DFT results

Q: What does HLE17 give for rock-salt CaO (Fm-3m) (-3.6% (110) biaxial strain)?
A: The hole mass (harmonic mean over directions) is 1.039 m_e.

Task: estimate the HSE06 result for Sr2CuO2I (R-3m) (-2.4% biaxial strain in the (0001) plane, other dimensions held).
Answer: mean distance to the nearest neighbour 2.271 Å, shortest distance from Sr to its first shell of neighbours 2.397 Å and longest distance from Sr to its first shell of neighbours 2.397 Å

Task: estimate the mBEEF result for wurtzite CdS (P63mc) (+0.5% uniaxial strain along [1-100]).
Answer: mean electron effective mass 0.18 electron masses
Experiment gives unstrained CdS (P63mc) an electron mass of 0.2 m_e (at Γ).

Q: What does MACE-MPA-0 (machine-learned potential) give for RuMoN2 (R-3m)?
A: The volume is 10.1 Å³ per atom.

Task: estimate the PBEsol result for Sn4Fe3 (C2/m).
Answer: lattice constant a 12.22 Å, lattice constant b 4.120 Å, lattice constant c 5.245 Å, density 8.515 g/cm³, mean distance to the nearest neighbour 2.570 Å and β of the conventional cell 108.4 °

Q: What does r2SCAN+D3(BJ) give for Cs2U2O7 (C2/m) (+2.25% biaxial strain in the (001) plane, other dimensions held)?
A: The calculated band gap is 1.95 eV.

Q: What does HSE06 give for ZnAuCuPd2 (Cmcm) (fixed Pd2AgAuZn cell)?
A: The density of states within about 0.2 eV of the Fermi level is 0.234 states/eV per atom.

Q: What does PBEsol+D3(BJ) give for Ag6SbPTe6 (R3m)?
A: The hole mass (harmonic mean over directions) is 0.290 m_e.

Task: estimate the TPSS result for InScSr2Te4 (P2/m).
Answer: calculated band gap 0.00 eV

Task: estimate the r²SCAN result for Sn4Pd (Ccce) ([100] axis strained uniaxially by +2%).
Answer: energy relative to the unstrained cell 2.640 meV/atom and uniaxial stress, positive in tension 1.533 GPa

Q: What does HSE06 give for BiAg2PO6 (C2/m) (fixed Ag2VPO6 cell)?
A: The calculated smallest direct gap is 1.895 eV.

Task: estimate the PBEsol result for NbMnO3 (R-3c) (ferromagnetic (0001) sheets with alternating magnetization).
Answer: net magnetic moment 0.00 μB per atom

Q: What does BEEF-vdW give for Y2LaCaTe4 (P2/m) ([001] axis strained uniaxially by +0.8%)?
A: The volume is 31.8 Å³ per atom.

Q: What does r2SCAN+D3(BJ) give for IBr3 (P-1)?
A: The hole mass (harmonic mean over directions) is 1.785 m_e.

Task: estimate the r²SCAN result for ScP (P63/mmc).
Answer: density 3.236 g/cm³, mean distance to the nearest neighbour 2.693 Å, lattice constant a 3.736 Å, lattice constant c 6.448 Å and mean distance from the P site to its 6 nearest neighbours 2.693 Å
Experiment gives ScP (Fm-3m) a density of 3.28 g/cm³ (X-ray).

Q: What does LDA give for CdAu2GeSe3Te (Cm) (remark: doubtful: it includes the strain energy of another functional's geometry)?
A: The formation energy is -0.09 eV per atom.

Q: What does MACE-MPA-0 (machine-learned potential) give for Ni2RhFe5 (I4/mmm)?
A: The elastic constant C44 is 97.18 GPa, the Poisson's ratio (Hill average) is 0.339, the longitudinal speed of sound in a polycrystal is 5.218 km/s, the transverse speed of sound in a polycrystal is 2.576 km/s and the elastic Debye temperature is 375.1 K.

Task: estimate the r²SCAN result for CsLaS2 (R-3m) (-0.8% biaxial strain in the (11-20) plane).
Answer: lattice constant c 24.06 Å, density 4.288 g/cm³, mean distance to the nearest neighbour 3.062 Å, shortest distance from La to its first shell of neighbours 2.909 Å, longest distance from La to its first shell of neighbours 2.924 Å and strain normal to the (11-20) plane 0.510 %
When unstrained CsLaS2 (α-NaFeO2 type, R-3m) is measured, a = 4.306, c = 24.08 Å (X-ray diffraction).

Task: estimate the r²SCAN result for Ni2ZrSnO6 (R3) (spins ferromagnetic).
Answer: largest spin moment on one atom 1.663 μB

Q: What does PBEsol give for Ti2BaO5 (Pnma) ((100) biaxial strain, ε∥ = +1.5%, ε⊥ = 0)?
A: The mean electron effective mass is 1.94 electron masses.

Task: estimate the LDA result for CrNiF6 (R-3) (-1% biaxial strain in the (0001) plane) (remark: doubtful: the run may have ended in a false, metastable or unconverged electronic or spin state).
Answer: calculated band gap 0.00 eV

Task: estimate the SCAN result for Al5B2P2As5 (R3m).
Answer: mean electron effective mass 0.27 electron masses

Task: estimate the HSE12s result for Co3MoB2 (P6/mmm).
Answer: calculated band gap 0.00 eV

Q: What does r²SCAN give for MnRb2Br4 (I4/mmm) (remark: not the ground state)?
A: The volume is 34.7 Å³ per atom.

Task: estimate the PET-OMat-S (machine-learned potential) result for FeMn2Ge3 (Cmmm).
Answer: bulk modulus 134 GPa

Q: What does LDA give for Fe5PbAl4 (P4/mmm) (remark: doubtful: it includes the strain energy of another functional's geometry)?
A: The formation energy is -0.11 eV per atom.

Q: What does EAM (force field) give for Cu7Ni5 (P3m1) (under an applied pressure of 4.5 GPa)?
A: The volume is 11.2 Å³ per atom.

Q: What does PBEsol give for AlNi2Ti (P4/mmm)?
A: The lowest optical phonon at the zone centre (negative if imaginary) is 148.3 cm⁻¹.

Task: estimate the r²SCAN result for Cu2GeTe3 (Imm2) (at 2 GPa).
Answer: density of states within about 0.2 eV of the Fermi level 0.144 states/eV per atom, shear modulus (Hill average) 25.67 GPa, Young's modulus (Hill average) 68.04 GPa, Poisson's ratio (Hill average) 0.325, longitudinal speed of sound in a polycrystal 3.992 km/s and transverse speed of sound in a polycrystal 2.032 km/s

Q: What does AM05 give for Al4CuYGe2 (R-3m)?
A: The density of states within about 0.2 eV of the Fermi level is 0.175 states/eV per atom.

Task: estimate the HSE06 result for HfPd (Pmma) (on the lattice of TiPd).
Answer: calculated band gap 0.00 eV

Q: What does PBEsol give for Hg4Zn2SSe5 (P3m1)?
A: The reflectance at 589 nm is 29.46 %, the refractive index at 589 nm is 3.231, the extinction coefficient at 589 nm is 0.650, the refractive index at 193 nm is 2.075 and the extinction coefficient at 193 nm is 1.963.